Task: estimate the r2SCAN result for the coincidence interface of Ru(0001) with Ta-terminated WC-type TaN(0001) (matched at 16:13 surface cells, rotated by 13.9°, TaN strained by 2.2% and 2.2%) (remark: not checked against measurements; an idealized interface).
Answer: work of separation for cleavage within the Ru, with its interfacial layer left attached 4.87 J/m^2

Q: What does r²SCAN+rVV10 give for the coincidence interface of Ru(0001) with N-terminated TiN(111) (16:13 coincidence cell, rotation angle 13.9°, TiN strained by 0.3% and 0.3%) (remark: not checked against measurements; an idealized interface)?
A: The work of separation for cleavage within the Ru, with its interfacial layer left attached is 6.57 J/m^2.

Q: What does RPBE give for the coincidence interface of Ru(0001) with O-terminated α-quartz SiO2(0001) (13:4 coincidence cell, rotation angle 13.9°, SiO₂ strained by -0.9% and -0.9%) (remark: not checked against measurements; an idealized interface; the bare oxygen-rich face may have a lower form; its electronic or magnetic state is unsure)?
A: The work of separation for cleavage within the Ru, with its interfacial layer left attached is 4.70 J/m^2.

Q: What does r²SCAN+rVV10 give for the coincidence interface of Ru(0001) with N-terminated wurtzite AlN(000-1) (matched at 4:3 surface cells, rotated by 30°, AlN strained by 0.5% and 0.5%) (remark: not checked against measurements; an idealized interface)?
A: The work of separation for cleavage within the Ru, with its interfacial layer left attached is 6.14 J/m^2.